Calculated properties

Calculations on a single Si adatom on clean TaC(100) with r2SCAN+rVV10 yield a shortest distance to an C atom at the transition state of the lowest-barrier hop of 2.19 Å, a height above the topmost atom of the clean surface at the saddle point of the lowest-barrier hop of 1.67 Å, a q_Bader(TS), lowest-barrier hop of 0.32 e and an adatom local spin magnetic moment, magnitude, by Hirshfeld analysis at the saddle of the minimum-barrier hop of 0.00 Bohr magnetons.